Simulation summary

| Compound | Symmetry | Theory | Remark | Total magnetic moment per atom [Bohr magnetons per atom] |
|---|---|---|---|---|
| Ti3Rh | Pm-3n | r2SCAN+rVV10 | the magnetic order is undecided | 0.10 |
| Li3Cl | P63/m | r2SCAN meta-GGA | - | 0.00 |
| Ba2HgCdTe4 | P21/m | r2SCAN+rVV10 | - | 0.00 |
| La3Ge3I2 | C2/m | r2SCAN+rVV10 | - | 0.00 |
| K2ZnCl4 | Pnma | r2SCAN+rVV10 | - | 0.00 |
| SnRuSe | Pmn21 | r2SCAN+rVV10 | - | 0.00 |
| KLi2F3 | I4/mmm | r2SCAN+rVV10 | - | 0.00 |
| ScMgGe | Pnma | r2SCAN meta-GGA | - | 0.14 |
| Ga2SiAsSe2 | P3m1 | r2SCAN+rVV10 | - | 0.00 |
| NH4Br | P-43m | r2SCAN+rVV10 | - | 0.00 |
| Zn(IO3)2 | P3 | r2SCAN+rVV10 | - | 0.00 |
| ZrTi(CN2)N2 | P3m1 | r2SCAN+rVV10 | - | 0.00 |
| Li2In3 | P-3m1 | r2SCAN meta-GGA | - | 0.00 |
| TlVTeO5 | Cc | r2SCAN+rVV10 | - | 0.00 |
| YTi2Ga4 | I4/mmm | r2SCAN+rVV10 | - | 0.00 |
| LiSi2As3 | Cc | r2SCAN meta-GGA | - | 0.00 |
| KInWO4 | C2/m | r2SCAN+rVV10 | - | 0.00 |
| NbVO2(PO4)2 | P4/n | r2SCAN+rVV10 | - | 0.00 |
| NaNbI2Cl6 | P-1 | optB86b-vdW | - | 0.00 |
| Li3IrSi | R3m | r2SCAN meta-GGA | - | 0.00 |
| BaPt2Al2 | I4/mmm | DFT (PBEsol) | - | 0.00 |
| BaSn2As2 | R-3m | rev-vdW-DF2 | - | 0.00 |
| thortveitite-type Sc2Si2O7 | - | r2SCAN meta-GGA | - | 0.00 |
| Ba3BiN | Pm-3m | r2SCAN+rVV10 | - | 0.00 |